DFT results

Crystal  Symmetry  Case  Method  Remark  Result
gaseous SiHCl2OCH3  -  -  ωB97X-D3(BJ)  -  dipole moment 1.41 D
tetragonal (P42/nmc) Hf0.75Zr0.25O2  -  stress-free, one quasi-random Hf24Zr8O64 cell  r2SCAN  the same calculation in r2SCAN+rVV10 missed its lab check; functionals disagree widely  mean static permittivity (at fixed strain) 96.3; lowest principal static permittivity (at fixed strain) 17.1; middle principal static permittivity (at fixed strain) 132.1; highest principal static permittivity (at fixed strain) 139.7
H at the Σ11 (113)[1-10] symmetric tilt grain boundary in fcc Ir  -  interstitial, 2.72 solute atoms per nm²  PBEsol + SOC + Landauer transport  the same calculation in r2SCAN missed its lab check on pure metals' clean boundaries; may not be converged  specific resistance added to the clean boundary's 0.008 fΩ m²; specific resistance 0.336 fΩ m²; mean electron reflection probability 39.4 %; Landauer conductance per area 1.173 ×10¹⁵ S/m²
bare Ru(0001) surface  -  bis(ethylcyclopentadienyl)ruthenium adsorbed on a full inhibitor layer of 1-hexyne (bound by BuCCH → C6H9* + ½ H2; 6.3 per nm²), lateral cell area: 1.57 nm²  r2SCAN+rVV10  -  shortest distance from the molecule's H to an inhibitor's H 2.21 Å; height of the precursor's Ru above the undisturbed layer's top heavy atom 3.7 Å; net Bader charge of the adsorbed molecule 0.01 e
monoclinic hafnium(IV) oxide  -  substitutional Te on the O site, 4-coordinate O site, mean O–Hf bond length 2.20 Å, spin-only moments 1 μB (charge +5) and 0 μB (charge +4), charge +4 in a higher-lying local minimum  r2SCAN  it has rearranged away from the named sites; one charge is never the lowest (negative U); an unsure charge correction; this method missed its lab check  transition level above valence band (+5/+4) 0.54 eV; transition level below conduction band (+5/+4) 4.05 eV
Rh (elemental rhodium)  Fm-3m, No. 225  (111) cleavage with Ge replacing Rh atoms at the fracture plane, Ge coverage 4.0 atoms nm⁻² or 1 per 4 primitive 1×1 cells, no net cell charge, cleavage through a 2.19 Å interlayer gap  r2SCAN+rVV10 on r2SCAN geometries  not checked against measurements  change in the rigid work of separation per Ge atom (from the pure crystal's) -0.83 eV; peak traction (in rigid separation, estimated at r2SCAN's peak opening) 33.4 GPa; relative change in the peak traction (from the pure crystal's, estimated at r2SCAN's peak opening) -9.9 %
a free-standing (101) film of 6 cation layers cut from tetragonal (P42/nmc) ZrO2  -  indexed on a 3.6 × 3.6 × 5.2 Å cell, bare, doped with 1 Ge for Zr per 45 Å² cell, dopants in the middle layers  LDA on r2SCAN+rVV10 geometries  not checked against measurements  solution energy (taking up rutile GeO2 and giving off monoclinic ZrO2) 0.287 eV per Ge; magnitude of the change on doping in the vacuum-level step 0.02 eV
isolated slab with 6 metal-atom layers built from bulk P21/c ZrO2 in the (001) orientation  -  biaxially strained by +1.5%, no adsorbates  LDA on r2SCAN+rVV10 geometries  not checked against measurements  surface energy (mean of both faces, relative to the equally strained crystal) 1.8 J/m²; energy relative to the bulk monoclinic (P21/c) phase without strain 573.7 meV per cation; energy of the equally strained crystal that it was cut from relative to the bulk monoclinic (P21/c) phase without strain 42.1 meV per cation; magnitude of the difference between its faces' vacuum levels 0.00 eV
ZnInGaO4 (IGZO)  R3m, No. 160  substitutional Rh on the Ga site  HSE06  -  distance from the Rh atom to its nearest neighbour, O (charge +2) 1.87 Å; displacement of the Rh atom from the lattice site (charge +2) 0.00 Å; distance from the Rh atom to its nearest neighbour, O (charge +1) 1.91 Å; displacement of the Rh atom from the lattice site (charge +1) 0.08 Å; distance from the Rh atom to its nearest neighbour, O (charge 0) 2.00 Å; displacement of the Rh atom from the lattice site (charge 0) 0.00 Å
Al3Ni2  P-3m1, No. 164  substitutional Ru on the Al site, Al 2d site  RPBE + defect scattering theory  not checked against measurements  residual resistivity in the dilute limit (averaged over directions) 55.0 μΩ cm per at.%
4H-carborundum  -  substitutional O on the C site paired with substitutional B on the C site, 4H polytype, charge -1, on the C site with 4 Si at 1.89 Å, atom: O with 2 Si at 1.67 Å, part of the defect  r2SCAN  -  Bader charge of O (ground state) -1.67 e
TaCl5 on amorphous SiO2 with 4.1 Si-CH3 groups/nm²  -  molecular adsorption, coverage 0.69 nm⁻²  r2SCAN+rVV10  one small patch, and a learned potential made the glass  shortest bond from adsorbate Ta to surface O 2.50 Å; largest change in Ta-Cl bond length on adsorption 0.051 Å
TiSi2 (titanium disilicide)  Fddd, No. 70  unsupported (001) film with a thickness of 2.98 nm, made, a < b < c, 14 atomic layers thick, T = 300 K, transport along [1-10], projected onto atomic spheres  r2SCAN  -  share of the ballistic conductance (layer 1 from the top, Ti/Si) 10.2 %; share of the ballistic conductance (layer 2 from the top, Ti/Si) 5.8 %; share of the ballistic conductance (layer 3 from the top, Ti/Si) 6.4 %; share of the ballistic conductance (layer 4 from the top, Ti/Si) 6.3 %; share of the ballistic conductance (layer 5 from the top, Ti/Si) 6.6 %; share of the ballistic conductance (layer 6 from the top, Ti/Si) 7.4 %
TiN(111), with a full layer of O in the places of the next N, and H on one O in three  -  C atom (bonded to 3 H and Al; one of 3 alike) of intact adsorbed AlMe3, coverage 1.08 per nm²  r2SCAN ΔSCF on r2SCAN+rVV10 geometries  its lab check passed, but had no case like this; an idealized termination; the hole is probably overscreened in this small cell  core-level C 1s binding energy (from the Fermi level, calibrated to one measured line) 283.57 eV
ordered Hf0.5Zr0.5O2  Pc, No. 7  substitutional F on the O site paired with substitutional C on the O site, ordered phase of the alloy, minimum-energy defect configuration at each q  HSE06  the supercell may bias an open shell's anisotropy; not checked against measurements  lowest principal value of the elastic dipole (positive if it expands the crystal) (charge -2, Fermi level at the valence band top) 4.7 eV; middle principal value of the elastic dipole (positive if it expands the crystal) (charge -2, Fermi level at the valence band top) 16.2 eV; highest principal value of the elastic dipole (positive if it expands the crystal) (charge -2, Fermi level at the valence band top) 21.1 eV
CHF3 adsorbed on Si(110), with one H on each top Si atom  -  coverage 0.80 per nm², intact  HSE06-D3//r2SCAN+rVV10  not checked against measurements  adsorption energy (negative if bound) -0.14 eV
AlPt  P213, No. 198  unsupported (100) film with a thickness of 0.49 nm, made, 4 atomic layers, both surfaces Al/Pt-terminated and cleaved 0.92 Å above the next Al/Pt layer  r2SCAN  -  relaxed interlayer spacing (layers 1 and 2 from the top) 0.643 Å; relaxed interlayer spacing (layers 2 and 3 from the top) 1.761 Å; relaxed interlayer spacing (layers 3 and 4 from the top) 0.643 Å
SiBrCH3(a) → SiCH3(a) + Br(a) on the Si-terminated (110) face of Mo3Si  -  -  optB88-vdW//rev-vdW-DF2  the same calculation in rev-vdW-DF2 missed its lab check  activation barrier from the adsorbed reactant 0.19 eV
Ge  Fd-3m  inclusion of four hexagonally stacked layers on (111), both faces together  r2SCAN  -  expansion normal to the fault 0.07 Å
bare Cu(111) surface  -  reaction Mo(NtBu)2(NMe2)2 → Mo(NtBu)(NMe2)2* + NtBu* (Mo(NtBu)2(NMe2)2 = bis(tert-butylimido)bis(dimethylamido)molybdenum), lateral cell area: 1.48 nm²  RPBE//r2SCAN+rVV10  not checked against measurements  reaction energy (from the separated reactants to the adsorbed products) 1.79 eV
amorphous In-Ga-Zn oxide (In:Ga:Zn = 3:1:2)  -  O atom (bonded to 3 In and 1 Zn at 1.99 to 2.20 Å), defect-free, quenched sample 1  HSE06 on r2SCAN geometries  such values missed their lab check; a learned potential made the glass  quadrupole coupling C_Q of ¹⁷O -1.97 MHz
bare Mo(110) surface  -  reaction [C4H7O]* + HfCl4 → Cl* + [C4H7O]HfCl3* at a full inhibitor layer of butanal (bound by butanal → C4H7O* + ½ H2; 5.9 per nm²), lateral cell area: 1.54 nm²  optB88-vdW//r2SCAN+rVV10  not checked against measurements; a higher saddle may lie on the way; an unconfirmed saddle  transition-state energy (relative to the separated reactants) 1.06 eV; activation barrier (from the adsorbed state) 1.67 eV
single fluorine atom adsorbed on a suspended SnO monolayer  -  -  r2SCAN+rVV10 + SOC  such values missed their lab check  transition level above valence band (-1/-2) 4.05 eV; transition level below conduction band (-1/-2) -0.65 eV; transition level relative to the vacuum level (-1/-2) -1.81 eV; transition level above valence band (+1/-1) 1.12 eV; transition level below conduction band (+1/-1) 2.29 eV; transition level relative to the vacuum level (+1/-1) -4.74 eV
substitutional Cl on the O site in amorphous In-Ga-O (In:Ga = 1:2)  -  at an O position whose bonds to Ga were 1.88, 1.94, 2.03 and 2.07 Å long before the defect was created  HSE06 (relaxed in HSE06)  a learned potential made the glass; not checked against measurements; one site in one model; includes a lasting rearrangement of the glass  transition level below conduction band (+1/-1) -0.51 eV